| compound | space group | case | functional | remark | atomic spin population (Voronoi partitioning) [electrons] |
|---|---|---|---|---|---|
| monoclinic HfO2 | P21/c | Mg on Hf's site next to N on O's site, charge +2, spin 1/2, on the O site with 3 Hf at a mean 2.08 Å, about C1 symmetry, nucleus: Hf with 7 O at 2.04 to 2.25 Å, 3.06 Å from the atom with the most spin | r2SCAN on HSE06 geometries | - | 0.012 |
| diamond cubic Si | Fd-3m | C<sub>i</sub>-Ge<sub>Si</sub> associate, charge +1, spin 1/2, about Cs symmetry, nucleus: C with 3 Si at 1.77 to 1.85 Å, part of the defect and with the most spin | r2SCAN on HSE06 geometries | sensitive to the k-mesh | 0.533 |
| 4H-SiC | - | O<sub>i</sub>-Al<sub>Si</sub> associate, 4H polytype, charge 0, spin 1/2, on the quasi-cubic site of Si, about Cs symmetry, nucleus: C with 1 O at 1.37 Å, 2 Si at 1.82 Å and 1 Al at 2.36 Å, with the most spin | r2SCAN on HSE06 geometries | - | 0.657 |
| hafnon (HfSiO<sub>4</sub>) | - | point defect F<sub>O</sub>, charge 0, spin 1/2, about Cs symmetry, nucleus: Hf with 8 O at 2.11 to 2.26 Å, 4.82 Å from the atom with the most spin | DD-PBE0 on HSE06 geometries | this charge is never the stable one | 0.011 |